Relaxed structures from a DFT study of a free-standing (001) film of 6 cation layers cut from monoclinic (P21/c) Hf0.5Zr0.5O2; Hf and Zr in alternate planes, 2×1 cell, bare, doped with 1 Be for Hf and 1 O vacancy per 53 Å² cell

They can include metastable forms, forms that only their symmetry keeps from distorting, and reference structures, such as a clean host or a free molecule. Many lattices were held, and may come from another functional. Learned potentials proposed many of the starting structures, and made any amorphous part.

A film (1 Be, 11 Hf, 47 O and 12 Zr atoms), relaxed in r2SCAN+rVV10:
71
Lattice="10.2174 0 0 0 5.2076 0 0 0 29.3" pbc="T T F"
O 9.188 1.458 7.021
O 6.85 4.325 7.061
O 3.985 4.4 7.108
O 1.055 4.073 7.243
Zr 5.449 3.384 8.007
Hf 8.003 0.344 8.069
Zr 0.078 2.67 8.15
Hf 2.525 4.843 8.352
O 6.661 1.74 8.622
O 1.61 1.471 8.691
O 8.918 3.969 9.167
O 3.851 3.582 9.483
O 3.809 0.932 9.621
O 9.065 1.337 9.695
O 6.311 4.065 9.796
O 1.232 3.823 9.902
Hf 2.583 2.293 10.533
Hf 7.553 2.492 10.483
Zr 4.78 4.965 10.944
Zr 9.926 4.986 10.88
O 1.222 1.06 11.405
O 6.334 1.156 11.35
O 8.343 3.9 11.822
O 3.215 3.849 11.964
O 3.644 1.288 12.211
O 8.748 1.313 12.219
O 5.685 4.134 12.674
O 0.515 4.153 12.677
Hf 7.233 0.238 13.138
Hf 2.104 0.19 13.166
Zr 9.472 2.788 13.535
Zr 4.345 2.815 13.564
O 0.849 1.548 14.019
O 5.962 1.569 13.977
O 7.911 3.923 14.478
O 2.775 3.93 14.553
O 3.218 1.287 14.818
O 8.327 1.264 14.83
O 0.058 3.561 15.382
O 5.18 3.604 15.361
Hf 1.669 2.347 15.815
Hf 6.802 2.387 15.766
Zr 3.935 5.005 16.175
Zr 9.033 4.961 16.188
O 0.443 0.955 16.649
O 5.555 1.023 16.588
O 7.468 3.859 17.116
O 2.365 3.892 17.15
O 2.781 1.347 17.475
O 7.895 1.309 17.482
O 9.86 4.135 18.006
O 4.707 4.309 18.005
Hf 1.319 0.085 18.433
Hf 6.293 0.323 18.447
Zr 8.559 2.814 18.799
Zr 3.45 2.899 18.855
O 5.139 1.796 19.204
O 10.155 1.383 19.275
O 1.777 3.688 19.707
O 7.131 4.057 19.662
O 2.501 1.088 20.172
O 7.423 1.403 20.222
O 4.337 4.078 20.594
O 9.475 3.506 20.672
Be 3.902 0.385 20.902
Zr 0.757 2.121 20.903
Hf 5.826 2.753 21.065
Zr 8.282 5.01 21.313
O 4.723 1.337 21.785
O 9.879 0.908 22.007
O 7.018 3.887 22.279

A film (1 Be, 11 Hf, 47 O and 12 Zr atoms), relaxed in r2SCAN+rVV10:
71
Lattice="10.2174 0 0 0 5.2076 0 0 0 29.3" pbc="T T F"
O 9.176 1.474 7.02
O 6.848 4.352 7.037
O 3.983 4.438 7.096
O 1.062 4.075 7.227
Zr 5.446 3.417 7.986
Hf 7.984 0.368 8.069
Zr 0.066 2.689 8.142
Hf 2.516 4.862 8.341
O 6.643 1.772 8.621
O 1.582 1.477 8.701
O 8.92 4.001 9.15
O 3.849 3.598 9.468
O 3.794 0.952 9.611
O 9.045 1.37 9.695
O 6.314 4.116 9.765
O 1.234 3.851 9.887
Hf 2.575 2.316 10.526
Hf 7.534 2.524 10.478
Zr 4.774 4.988 10.929
Zr 9.928 5.017 10.864
O 1.207 1.103 11.422
O 6.314 1.196 11.36
O 8.353 3.927 11.8
O 3.223 3.87 11.952
O 3.636 1.302 12.201
O 8.734 1.335 12.219
O 5.712 4.118 12.624
O 0.534 4.152 12.635
Hf 7.228 0.254 13.133
Hf 2.099 0.211 13.164
Zr 4.36 2.831 13.544
Zr 9.472 2.821 13.515
O 5.932 1.538 14.019
O 0.814 1.53 14.055
O 7.934 3.95 14.449
O 2.799 3.938 14.534
O 3.213 1.297 14.803
O 8.311 1.303 14.83
O 0.121 3.677 15.304
O 5.219 3.661 15.301
Hf 1.68 2.402 15.79
Hf 6.777 2.39 15.785
Zr 3.943 5.012 16.182
Zr 9.072 5.006 16.153
O 5.51 1.084 16.7
O 0.327 1.18 16.747
O 2.378 3.919 17.132
O 7.538 3.892 17.06
O 2.772 1.359 17.411
O 7.873 1.29 17.463
O 4.844 4.121 17.913
O 9.975 4.111 17.95
Hf 6.396 0.153 18.426
Hf 1.26 0.285 18.478
Zr 8.765 2.723 18.726
Zr 3.43 2.895 18.799
O 4.889 1.323 19.411
O 9.959 1.16 19.49
O 7.219 3.805 19.593
O 2.277 4.277 19.722
O 2.309 1.575 20.01
O 7.335 1.146 20.169
O 4.6 3.769 20.54
O 9.597 3.308 20.632
Zr 3.712 0.362 20.821
Be 10.028 1.848 20.948
Hf 6.087 2.542 21.113
Zr 8.431 4.827 21.269
O 9.625 0.914 22.063
O 4.858 1.312 22.095
O 7.136 3.719 22.28

A film (1 Be, 11 Hf, 47 O and 12 Zr atoms), relaxed in r2SCAN+rVV10:
71
Lattice="10.2174 0 0 0 5.2076 0 0 0 29.4" pbc="T T F"
O 9.127 1.475 7.022
O 6.79 4.345 7.06
O 3.922 4.413 7.102
O 0.99 4.094 7.245
Zr 5.39 3.403 8.006
Hf 7.941 0.363 8.072
Zr 0.015 2.688 8.152
Hf 2.465 4.864 8.346
O 6.603 1.763 8.623
O 1.55 1.492 8.688
O 8.857 3.987 9.171
O 3.791 3.607 9.48
O 3.753 0.956 9.608
O 9.007 1.356 9.694
O 6.251 4.088 9.794
O 1.171 3.845 9.902
Hf 2.526 2.316 10.524
Hf 7.498 2.517 10.485
Zr 4.72 4.992 10.938
Zr 9.87 5.012 10.879
O 6.274 1.181 11.346
O 1.166 1.082 11.399
O 8.278 3.935 11.826
O 3.15 3.879 11.961
O 3.588 1.318 12.192
O 8.684 1.357 12.212
O 0.441 4.194 12.694
O 5.623 4.162 12.671
Hf 7.178 0.262 13.133
Hf 2.046 0.224 13.159
Zr 9.395 2.824 13.544
Zr 4.287 2.839 13.554
O 0.787 1.595 14.006
O 5.904 1.595 13.97
O 7.837 3.949 14.489
O 2.705 3.95 14.547
O 3.164 1.299 14.783
O 8.265 1.283 14.813
O 5.096 3.603 15.364
O 10.196 3.598 15.418
Hf 1.626 2.41 15.776
Hf 6.722 2.391 15.764
Zr 3.87 5.032 16.188
Zr 8.972 5.009 16.2
O 0.347 1.042 16.644
O 5.517 0.996 16.588
O 7.398 3.902 17.13
O 2.257 3.945 17.152
O 2.71 1.389 17.377
O 7.85 1.371 17.417
O 4.682 4.242 17.992
O 9.702 4.321 18.164
Hf 6.381 0.165 18.437
Hf 1.137 0.297 18.443
Zr 3.381 2.891 18.743
Zr 8.44 2.778 18.839
O 4.979 1.543 19.151
O 10.157 1.726 19.387
O 6.94 3.828 19.733
O 1.871 3.996 19.737
O 2.434 1.327 19.953
O 7.36 1.29 19.981
O 4.281 3.639 20.611
Zr 5.781 2.259 20.813
Hf 0.937 2.462 21.083
Zr 3.089 5.122 21.361
O 9.751 3.725 21.6
O 4.666 1.014 21.938
O 1.117 0.813 22.174
Be 0.6 4.593 22.29
O 1.978 3.718 22.378

A film (1 Be, 11 Hf, 47 O and 12 Zr atoms), relaxed in r2SCAN+rVV10:
71
Lattice="10.2174 0 0 0 5.2076 0 0 0 29.2" pbc="T T F"
O 9.14 1.361 7.04
O 6.828 4.255 7.01
O 3.954 4.362 7.089
O 1.054 3.931 7.225
Zr 5.415 3.33 7.953
Hf 7.935 0.262 8.084
Zr 0.031 2.577 8.157
Hf 2.484 4.748 8.348
O 6.59 1.678 8.617
O 1.516 1.339 8.75
O 8.902 3.908 9.14
O 3.827 3.479 9.455
O 3.753 0.843 9.612
O 8.986 1.27 9.722
O 6.302 4.054 9.718
O 1.217 3.744 9.888
Hf 2.543 2.203 10.538
Hf 7.475 2.437 10.465
Zr 4.758 4.887 10.914
Zr 9.901 4.901 10.872
O 6.29 1.102 11.385
O 1.164 1.016 11.482
O 8.375 3.76 11.779
O 3.233 3.755 11.932
O 3.616 1.177 12.206
O 8.733 1.139 12.263
O 0.565 3.965 12.597
O 5.743 3.972 12.552
Hf 2.089 0.056 13.164
Hf 7.191 0.144 13.165
Zr 9.499 2.649 13.492
Zr 4.381 2.718 13.527
O 5.932 1.444 14.069
O 0.726 1.222 14.189
O 8.013 3.835 14.395
O 2.81 3.794 14.49
O 3.209 1.171 14.805
O 8.285 1.231 14.859
O 5.291 3.692 15.179
O 0.184 3.534 15.26
Hf 1.692 2.212 15.815
Hf 6.831 2.433 15.806
Zr 9.181 4.932 16.075
Zr 3.954 4.881 16.16
O 5.417 1.212 16.74
O 7.491 4.162 16.871
O 0.195 1.258 16.982
O 2.647 3.536 16.997
O 2.655 1.002 17.465
O 7.932 1.645 17.512
O 9.974 3.949 17.834
O 5.008 3.977 17.818
Be 9.437 2.333 17.981
Zr 6.498 0.193 18.215
Zr 3.696 2.59 18.608
Hf 1.003 0.147 18.706
O 4.933 1.081 19.383
O 9.978 1.761 19.438
O 2.409 4 19.46
O 7.279 0.42 20.076
O 2.383 1.411 20.133
O 4.845 3.482 20.429
O 0.082 4.553 20.489
Hf 6.013 1.93 21.004
Hf 1.258 2.973 21.037
Zr 3.649 5.058 21.017
Zr 9.069 0.95 21.107
O 7.764 2.346 21.753
O 4.892 0.887 22.159
O 0.246 1.785 22.19
O 2.492 3.987 22.153

A film (1 Be, 11 Hf, 47 O and 12 Zr atoms), relaxed in r2SCAN+rVV10:
71
Lattice="10.2174 0 0 0 5.2076 0 0 0 29.2" pbc="T T F"
O 8.938 1.179 6.993
O 6.6 4.044 7.039
O 3.739 4.122 7.087
O 0.809 3.788 7.214
Hf 7.754 0.066 8.043
Zr 5.2 3.104 7.988
Zr 10.045 2.389 8.123
Hf 2.274 4.561 8.327
O 6.409 1.458 8.603
O 1.354 1.186 8.672
O 8.67 3.692 9.137
O 3.6 3.297 9.458
O 3.554 0.646 9.603
O 8.813 1.061 9.668
O 6.058 3.784 9.78
O 0.986 3.546 9.869
Hf 2.33 2.013 10.512
Hf 7.302 2.209 10.462
Zr 9.681 4.708 10.847
Zr 4.521 4.678 10.926
O 6.071 0.882 11.338
O 0.967 0.788 11.392
O 8.093 3.624 11.791
O 2.969 3.562 11.938
O 3.388 1.002 12.189
O 8.494 1.034 12.192
O 0.279 3.856 12.616
O 5.436 3.839 12.66
Hf 1.849 5.117 13.15
Hf 6.98 5.162 13.102
Zr 4.103 2.514 13.543
Zr 9.231 2.521 13.504
O 5.69 1.245 13.988
O 0.59 1.258 14.016
O 7.658 3.653 14.439
O 2.544 3.619 14.515
O 2.976 0.957 14.783
O 8.052 1.008 14.803
O 10.072 3.382 15.269
O 4.897 3.248 15.4
Hf 6.484 2.032 15.785
Hf 1.485 2.128 15.782
Zr 8.756 4.688 16.077
Zr 3.639 4.691 16.221
O 0.049 0.904 16.641
O 5.33 0.614 16.659
O 7.243 3.531 17.051
O 2.046 3.678 17.075
O 2.554 1.029 17.354
O 7.662 0.969 17.507
O 9.721 3.889 17.811
O 4.483 3.875 18.17
Zr 1.054 5.167 18.179
Hf 6.119 5.017 18.465
Zr 8.578 2.47 18.58
Be 4.237 2.618 18.999
O 0.031 1.47 19.272
O 5.321 1.532 19.279
O 7.681 4.079 19.491
O 3.259 2.426 20.273
O 0.915 4.544 20.277
O 8.177 1.899 20.639
O 5.647 4.623 20.672
Zr 9.808 0.815 21.188
Zr 4.613 1.004 21.235
Hf 2.058 3.468 21.41
Hf 7.182 3.513 21.38
O 0.792 2.087 22.134
O 8.63 4.644 22.123
O 3.168 4.971 22.056
O 5.8 2.2 22.207

A film (1 Be, 11 Hf, 47 O and 12 Zr atoms), relaxed in r2SCAN+rVV10:
71
Lattice="10.2174 0 0 0 5.2076 0 0 0 29.2" pbc="T T F"
O 9.224 1.535 6.986
O 6.904 4.415 6.991
O 4.033 4.499 7.044
O 1.109 4.137 7.185
Zr 5.499 3.478 7.933
Hf 8.033 0.427 8.034
Zr 0.115 2.752 8.104
Hf 2.569 4.923 8.292
O 6.694 1.834 8.577
O 1.634 1.539 8.653
O 8.971 4.061 9.115
O 3.901 3.658 9.414
O 3.849 1.011 9.557
O 9.094 1.429 9.665
O 6.368 4.179 9.711
O 1.284 3.909 9.848
Hf 7.581 2.587 10.437
Hf 2.629 2.374 10.473
Zr 9.982 5.076 10.831
Zr 4.823 5.043 10.876
O 6.372 1.245 11.309
O 1.269 1.155 11.372
O 8.408 3.979 11.764
O 3.276 3.918 11.899
O 3.696 1.345 12.145
O 8.794 1.387 12.199
O 0.571 4.24 12.626
O 5.775 4.156 12.556
Hf 2.15 0.285 13.127
Hf 7.287 0.291 13.083
Zr 4.426 2.863 13.471
Zr 9.524 2.88 13.494
O 6.005 1.581 13.956
O 0.904 1.653 13.987
O 7.971 4.011 14.428
O 2.863 3.973 14.468
O 3.267 1.333 14.761
O 8.375 1.364 14.818
O 5.269 3.67 15.222
O 0.135 3.722 15.316
Hf 6.817 2.411 15.747
Hf 1.779 2.526 15.753
Zr 3.981 5 16.119
Zr 9.097 5.072 16.136
O 5.569 1.028 16.582
O 0.462 1.213 16.61
O 7.59 3.898 17.034
O 2.29 4.178 17.006
O 2.964 1.629 17.428
O 7.888 1.314 17.488
O 4.818 3.944 17.797
O 9.937 4.325 18.023
Be 4.259 2.455 18.1
Zr 1.395 0.372 18.258
Hf 6.314 0.108 18.391
Zr 8.695 2.85 18.69
O 5.045 1.534 19.078
O 0.084 1.676 19.188
O 7.092 3.774 19.594
O 7.265 1.04 20.217
O 1.986 0.539 20.31
O 4.349 3.693 20.476
O 9.406 3.414 20.689
Hf 5.708 2.279 20.951
Hf 0.55 1.977 21.16
Zr 8.059 4.713 21.374
Zr 3.216 4.743 21.531
O 4.594 0.995 21.977
O 1.889 3.229 21.984
O 9.56 0.749 22.083
O 6.777 3.488 22.214

A film (1 Be, 11 Hf, 47 O and 12 Zr atoms), relaxed in r2SCAN+rVV10:
71
Lattice="10.2174 0 0 0 5.2076 0 0 0 29.3" pbc="T T F"
O 9.229 1.567 7.002
O 6.887 4.43 7.057
O 4.023 4.495 7.1
O 1.086 4.192 7.236
Zr 5.49 3.487 8.008
Hf 8.049 0.451 8.053
Zr 0.121 2.774 8.136
Hf 2.565 4.95 8.34
O 6.705 1.843 8.618
O 1.667 1.588 8.66
O 8.955 4.072 9.16
O 3.892 3.692 9.475
O 3.855 1.038 9.613
O 9.114 1.442 9.672
O 6.349 4.165 9.801
O 1.27 3.924 9.889
Hf 2.628 2.403 10.52
Hf 7.6 2.592 10.476
Zr 4.817 5.07 10.94
Zr 9.962 5.094 10.864
O 1.273 1.151 11.364
O 6.363 1.273 11.355
O 8.371 4.011 11.822
O 3.253 3.955 11.952
O 3.685 1.399 12.206
O 8.779 1.43 12.179
O 5.716 4.246 12.682
O 0.537 4.283 12.67
Hf 2.14 0.299 13.141
Hf 7.268 0.359 13.129
Zr 9.49 2.905 13.514
Zr 4.393 2.919 13.565
O 0.908 1.705 13.941
O 5.993 1.67 14.006
O 2.801 4.031 14.529
O 7.923 4.029 14.49
O 3.243 1.375 14.819
O 8.374 1.368 14.766
O 0.058 3.637 15.369
O 5.195 3.72 15.376
Hf 1.674 2.467 15.76
Hf 6.874 2.507 15.787
Zr 3.934 5.092 16.158
Zr 9.019 5.075 16.187
O 0.533 0.985 16.535
O 5.492 1.208 16.618
O 2.414 3.952 17.118
O 7.38 4.068 17.099
O 7.93 1.435 17.338
O 2.823 1.399 17.511
O 9.886 4.276 17.985
O 4.766 4.347 18.064
Zr 6.474 0.365 18.229
Hf 1.275 0.249 18.375
Zr 3.573 2.903 18.745
Be 9.608 3.084 18.862
O 0.104 1.752 19.082
O 5.202 1.719 19.234
O 1.978 3.881 19.68
O 2.23 1.127 20.315
O 7.096 0.526 20.362
O 9.354 3.545 20.393
O 4.288 3.427 20.783
Hf 0.675 2.252 21.048
Hf 5.65 1.98 21.188
Zr 2.949 4.731 21.437
Zr 8.299 4.712 21.517
O 9.756 0.892 21.956
O 7.019 3.225 22.03
O 4.464 0.754 22.135
O 1.622 3.526 22.298

A film (1 Be, 11 Hf, 47 O and 12 Zr atoms), relaxed in r2SCAN+rVV10:
71
Lattice="10.2174 0 0 0 5.2076 0 0 0 29.2" pbc="T T F"
O 9.076 1.416 7.022
O 6.768 4.296 7.023
O 3.905 4.395 7.084
O 0.99 3.993 7.209
Zr 5.362 3.364 7.969
Hf 7.883 0.312 8.075
Zr 10.192 2.629 8.136
Hf 2.43 4.797 8.329
O 6.538 1.714 8.638
O 1.475 1.398 8.709
O 8.844 3.959 9.133
O 3.765 3.524 9.446
O 3.698 0.879 9.613
O 8.939 1.326 9.702
O 6.234 4.076 9.745
O 1.157 3.792 9.871
Hf 2.487 2.252 10.521
Hf 7.424 2.463 10.492
Zr 9.851 4.962 10.841
Zr 4.68 4.91 10.922
O 1.111 1.062 11.432
O 6.201 1.142 11.398
O 8.285 3.871 11.779
O 3.158 3.78 11.929
O 3.544 1.209 12.208
O 8.632 1.27 12.22
O 5.671 3.981 12.57
O 0.47 4.086 12.589
Hf 7.146 0.162 13.127
Hf 1.994 0.159 13.174
Zr 4.305 2.736 13.519
Zr 9.411 2.762 13.493
O 5.783 1.326 14.12
O 0.744 1.495 14.069
O 7.858 3.866 14.421
O 2.791 3.874 14.475
O 8.229 1.229 14.817
O 3.113 1.259 14.823
O 5.204 3.613 15.25
O 0.088 3.704 15.209
Hf 6.708 2.265 15.802
Hf 1.631 2.447 15.799
Zr 8.973 4.922 16.139
Zr 3.923 4.958 16.119
O 0.231 1.23 16.742
O 5.228 1.269 16.937
O 2.267 4.136 16.948
O 7.627 3.62 16.982
O 7.698 1.078 17.457
O 2.76 1.582 17.474
O 4.769 3.936 17.824
O 9.999 4.026 17.832
Be 4.252 2.315 17.966
Hf 1.276 0.213 18.214
Zr 8.725 2.614 18.602
Zr 6.05 0.125 18.677
O 9.974 1.119 19.374
O 4.796 1.751 19.415
O 7.456 4.006 19.479
O 2.095 0.436 20.05
O 7.441 1.43 20.149
O 9.899 3.513 20.439
O 5.117 4.54 20.485
Hf 0.841 1.952 20.998
Zr 8.692 5.075 21.032
Zr 3.889 0.945 21.082
Hf 6.305 2.975 21.053
O 2.598 2.349 21.741
O 9.941 0.909 22.157
O 5.283 1.772 22.178
O 7.531 4.002 22.166

A film (1 Be, 11 Hf, 47 O and 12 Zr atoms), relaxed in r2SCAN+rVV10:
71
Lattice="10.2174 0 0 0 5.2076 0 0 0 29.2" pbc="T T F"
O 9.06 1.404 7.036
O 6.745 4.298 7.015
O 3.874 4.396 7.088
O 0.97 3.982 7.225
Zr 5.335 3.368 7.958
Hf 7.858 0.304 8.082
Zr 10.17 2.619 8.153
Hf 2.405 4.792 8.345
O 6.516 1.72 8.618
O 1.445 1.388 8.74
O 8.822 3.948 9.143
O 3.75 3.526 9.457
O 3.677 0.889 9.61
O 8.914 1.314 9.715
O 6.223 4.093 9.724
O 1.139 3.789 9.886
Hf 2.467 2.25 10.535
Hf 7.405 2.482 10.466
Zr 4.68 4.934 10.914
Zr 9.824 4.949 10.87
O 6.213 1.148 11.38
O 1.09 1.059 11.47
O 8.287 3.82 11.784
O 3.151 3.804 11.934
O 3.538 1.227 12.204
O 8.653 1.203 12.251
O 0.479 4.024 12.6
O 5.656 4.028 12.564
Hf 2.01 0.11 13.162
Hf 7.117 0.193 13.157
Zr 9.417 2.705 13.496
Zr 4.297 2.767 13.529
O 5.852 1.491 14.059
O 0.663 1.307 14.163
O 7.916 3.879 14.407
O 2.722 3.843 14.498
O 3.128 1.219 14.808
O 8.208 1.268 14.847
O 5.194 3.719 15.195
O 0.092 3.592 15.263
Hf 1.61 2.271 15.814
Hf 6.744 2.462 15.798
Zr 9.064 4.965 16.091
Zr 3.859 4.925 16.167
O 5.347 1.237 16.732
O 7.386 4.173 16.899
O 0.119 1.275 16.952
O 2.516 3.622 17.024
O 2.598 1.079 17.46
O 7.858 1.631 17.495
O 4.911 4.026 17.829
O 9.871 3.95 17.832
Be 9.357 2.329 17.974
Hf 6.404 0.229 18.204
Zr 3.622 2.625 18.622
Zr 0.937 0.127 18.682
O 4.878 1.122 19.368
O 9.912 1.76 19.424
O 2.355 4.024 19.497
O 7.217 0.441 20.046
O 2.348 1.449 20.159
O 4.79 3.514 20.441
O 0.014 4.546 20.493
Hf 5.962 1.957 20.993
Zr 3.592 5.086 21.037
Zr 9.007 0.955 21.089
Hf 1.207 2.987 21.066
O 7.713 2.355 21.746
O 4.85 0.915 22.157
O 0.185 1.779 22.185
O 2.432 4.017 22.178

A film (1 Be, 11 Hf, 47 O and 12 Zr atoms), relaxed in r2SCAN+rVV10:
71
Lattice="10.2174 0 0 0 5.2076 0 0 0 29.1" pbc="T T F"
O 6.736 4.532 6.977
O 8.959 1.676 7.126
O 3.834 4.642 7.134
O 1.077 3.884 7.282
Zr 5.32 3.607 7.908
Hf 7.736 0.557 8.148
Zr 10.045 2.819 8.311
Hf 2.349 4.889 8.417
O 6.353 1.95 8.724
O 8.943 4.401 9.069
O 1.078 1.308 9.183
O 3.687 3.621 9.482
O 3.555 1.007 9.561
O 6.195 4.373 9.626
O 8.726 1.692 9.776
O 1.143 3.972 9.987
Hf 2.41 2.361 10.617
Hf 7.142 2.697 10.6
Zr 9.964 0.222 10.804
Zr 4.576 5.084 10.905
O 6.156 1.133 11.375
O 8.478 4.036 11.656
O 0.771 1.848 11.808
O 3.147 3.878 11.995
O 3.554 1.332 12.068
O 8.499 1.401 12.183
O 5.819 3.803 12.255
O 0.605 4.523 12.667
Hf 7.199 0.112 13.025
Zr 9.616 2.875 13.077
Be 2.091 4.361 13.065
Zr 4.34 2.652 13.426
O 5.888 1.337 13.963
O 7.989 3.755 14.255
O 2.765 3.829 14.404
O 8.346 1.057 14.7
O 3.26 1.325 14.818
O 0.158 3.206 15.017
O 5.318 3.615 15.101
Hf 6.914 2.271 15.587
Hf 1.854 2.365 15.793
Zr 9.193 4.786 15.89
Zr 4.078 4.971 15.974
O 0.647 0.762 16.279
O 5.622 1.021 16.546
O 7.643 3.755 16.905
O 2.581 3.82 17.006
O 8.059 1.187 17.316
O 2.878 1.259 17.434
O 10.074 3.999 17.704
O 4.934 4.124 17.809
Hf 1.365 0.084 18.26
Hf 6.505 0.149 18.281
Zr 8.763 2.706 18.594
Zr 3.713 2.752 18.675
O 0.175 1.484 19.055
O 5.283 1.502 19.164
O 2.198 3.889 19.547
O 7.31 3.879 19.505
O 2.515 1.217 20.15
O 7.627 1.211 20.07
O 9.732 3.613 20.371
O 4.613 3.604 20.483
Hf 0.966 2.342 20.961
Hf 6.075 2.321 21.002
Zr 8.478 4.88 21.201
Zr 3.347 4.897 21.27
O 10 0.975 21.804
O 4.911 0.963 21.875
O 2.092 3.599 22.123
O 7.262 3.585 22.101

A film (1 Be, 11 Hf, 47 O and 12 Zr atoms), relaxed in r2SCAN+rVV10:
71
Lattice="10.2174 0 0 0 5.2076 0 0 0 29.3" pbc="T T F"
O 6.897 4.129 6.984
O 4.096 4.596 7.112
O 9.141 1.104 7.2
O 1.176 3.539 7.164
Zr 5.377 3.266 7.854
Hf 7.852 0.084 8.213
Zr 0.08 2.347 8.193
Hf 2.525 4.508 8.285
O 6.581 1.638 8.594
O 1.343 0.929 8.877
O 3.623 2.873 8.95
O 8.905 3.666 9.125
O 6.22 4.086 9.665
O 3.633 0.334 9.808
O 1.242 3.461 9.884
O 8.75 0.931 10.068
Hf 7.403 2.448 10.381
Hf 2.637 1.96 10.521
Zr 10.096 4.651 10.795
Zr 5 4.985 11.165
O 6.011 1.536 11.43
O 1.111 0.962 11.503
O 3.591 3.422 11.712
O 8.612 3.36 11.77
O 3.567 0.98 12.343
O 0.611 4.05 12.655
O 5.852 4.084 12.795
Hf 1.939 0.222 13.327
Zr 4.519 2.604 13.439
Zr 9.379 2.998 13.7
O 0.746 1.644 14.081
Be 6.407 4.86 14.074
O 5.916 1.23 14.236
O 2.948 3.905 14.425
O 7.881 4.226 14.544
O 3.151 1.321 14.893
O 8.456 1.627 15.007
O 5.396 3.786 15.212
O 0.202 3.923 15.265
Hf 1.712 2.519 15.798
Hf 6.808 2.422 15.873
Zr 4.02 5.065 16.128
Zr 9.055 5.172 16.194
O 0.434 1.233 16.706
O 5.505 1.174 16.783
O 7.564 3.948 17.144
O 2.457 4.02 17.061
O 2.819 1.442 17.515
O 7.894 1.376 17.579
O 4.863 4.214 17.932
O 9.953 4.299 17.961
Hf 6.366 0.299 18.532
Hf 1.293 0.352 18.46
Zr 3.583 2.909 18.802
Zr 8.696 2.938 18.8
O 0.036 1.674 19.33
O 5.113 1.626 19.384
O 7.203 4.027 19.728
O 2.115 4.069 19.668
O 2.379 1.39 20.267
O 7.47 1.357 20.314
O 4.528 3.808 20.607
O 9.619 3.797 20.612
Hf 0.833 2.5 21.169
Hf 5.94 2.499 21.202
Zr 3.247 5.074 21.403
Zr 8.35 5.056 21.437
O 9.88 1.153 22.049
O 4.746 1.163 22.076
O 2.008 3.78 22.268
O 7.114 3.766 22.316

A film (1 Be, 11 Hf, 47 O and 12 Zr atoms), relaxed in r2SCAN+rVV10:
71
Lattice="10.2174 0 0 0 5.2076 0 0 0 29.3" pbc="T T F"
O 6.914 4.191 6.978
O 4.11 4.654 7.106
O 9.161 1.162 7.193
O 1.196 3.592 7.165
Zr 5.395 3.328 7.849
Hf 7.871 0.145 8.207
Zr 0.096 2.402 8.194
Hf 2.542 4.565 8.286
O 6.601 1.7 8.586
O 1.354 0.979 8.883
O 3.643 2.932 8.951
O 8.925 3.728 9.119
O 6.239 4.147 9.661
O 3.65 0.394 9.808
O 1.261 3.517 9.884
O 8.774 0.996 10.057
Hf 7.425 2.511 10.375
Hf 2.658 2.021 10.523
Zr 10.12 4.717 10.789
Zr 5.02 5.047 11.165
O 6.037 1.592 11.424
O 1.13 1.028 11.507
O 3.61 3.483 11.714
O 8.633 3.424 11.765
O 3.587 1.043 12.346
O 0.63 4.115 12.652
O 5.868 4.148 12.799
Hf 1.957 0.287 13.33
Zr 4.534 2.671 13.445
Zr 9.399 3.063 13.698
O 0.766 1.71 14.085
Be 6.425 4.925 14.077
O 5.934 1.296 14.239
O 2.967 3.969 14.429
O 7.899 4.289 14.546
O 3.168 1.386 14.899
O 8.477 1.692 15.009
O 5.415 3.852 15.218
O 0.222 3.991 15.264
Hf 1.73 2.587 15.803
Hf 6.83 2.488 15.876
Zr 4.041 5.133 16.135
Zr 9.075 0.03 16.198
O 0.452 1.3 16.712
O 5.525 1.242 16.788
O 7.585 4.014 17.148
O 2.476 4.089 17.066
O 2.838 1.51 17.523
O 7.915 1.443 17.584
O 4.881 4.283 17.939
O 9.975 4.364 17.964
Hf 1.313 0.42 18.465
Hf 6.386 0.367 18.537
Zr 3.603 2.977 18.81
Zr 8.716 3.006 18.806
O 0.056 1.741 19.337
O 5.135 1.696 19.39
O 2.136 4.14 19.675
O 7.224 4.097 19.733
O 7.491 1.426 20.32
O 2.401 1.461 20.275
O 4.549 3.877 20.615
O 9.64 3.867 20.618
Hf 0.854 2.57 21.177
Hf 5.962 2.568 21.208
Zr 3.268 5.144 21.41
Zr 8.372 5.127 21.444
O 4.768 1.233 22.082
O 9.901 1.223 22.057
O 2.029 3.85 22.275
O 7.137 3.836 22.322

A film (1 Be, 11 Hf, 47 O and 12 Zr atoms), relaxed in r2SCAN+rVV10:
71
Lattice="10.2174 0 0 0 5.2076 0 0 0 29.1" pbc="T T F"
O 6.442 4.763 6.982
O 8.584 1.881 7.098
O 3.595 4.834 7.072
O 0.81 4.048 7.167
Zr 5.062 3.821 7.934
Hf 7.401 0.779 8.185
Zr 9.778 2.982 8.199
Hf 2.078 5.071 8.296
O 6.064 2.194 8.832
O 0.831 1.47 8.972
O 8.654 4.555 8.957
O 3.395 3.811 9.409
O 3.293 1.159 9.571
O 5.912 4.656 9.656
O 8.436 1.846 9.811
O 0.877 4.099 9.831
Hf 2.142 2.521 10.524
Zr 9.682 0.284 10.61
Hf 6.887 2.928 10.707
Zr 4.223 5.161 10.936
O 5.509 1.562 11.589
O 0.445 1.95 11.567
O 8.193 4.369 11.584
O 3.114 3.717 11.952
O 2.846 1.168 12.147
O 5.696 4.075 12.208
O 8.029 1.854 12.337
O 0.379 4.769 12.392
Be 1.229 0.912 12.735
Hf 7.071 0.278 13.119
Zr 4.337 2.552 13.121
Zr 9.624 3.114 13.143
O 0.697 1.696 14.003
O 5.594 1.214 14.181
O 7.899 3.982 14.277
O 3.193 1.768 14.741
O 5.1 3.789 14.725
O 8.011 1.261 14.947
O 0.197 3.903 14.925
Hf 6.619 2.688 15.635
Zr 4.225 0.24 15.685
Hf 1.519 2.535 15.729
Zr 9.099 5.057 15.946
O 2.675 4.232 16.223
O 0.388 1.108 16.698
O 5.55 1.347 16.751
O 8.039 3.508 16.896
O 2.968 1.392 17.268
O 5.509 3.832 17.338
O 0.489 3.624 17.501
O 8.218 0.75 17.708
Hf 1.835 5.083 18.101
Zr 4.457 2.33 18.363
Zr 9.479 2.273 18.41
Hf 6.925 4.698 18.582
O 3.105 3.771 18.962
O 0.458 0.856 19.28
O 5.572 0.878 19.296
O 7.967 3.199 19.484
O 2.899 0.915 19.954
O 5.442 3.368 20.093
O 0.175 3.192 20.245
O 7.841 0.457 20.397
Zr 3.971 4.597 20.856
Hf 1.396 1.799 20.984
Hf 6.543 1.871 21.039
Zr 9.067 4.34 21.251
O 2.713 3.284 21.665
O 5.201 0.688 21.894
O 0.245 0.506 21.967
O 7.807 3.068 22.118
